Calculated properties

| crystal | space group | functional | result |
|---|---|---|---|
| LaGe2Al2 | No. 139 | vdW-DF3-opt2 | ΔE_f -0.4 eV per atom |
| W2GaC | No. 160 | OFR2 | average volume per atom 13 Å^3/atom |
| FeCo3Cu2 | No. 10 | PET-OMat-S (machine-learned potential) | K_0 162 GPa |
| MoCuAl2 | No. 123 | r²SCAN+SOC | theoretical band-gap energy 0.0 eV |